First-principles data

1. LaYO₃ (R3̄, No. 148), at a pressure of 9 GPa: DD-r²SCANH theoretical band gap 6.36 eV
2. ZnGa₂GeO₆ (P3̄m1, No. 164): HSE06+D3(BJ) theoretical smallest direct gap 0.910 eV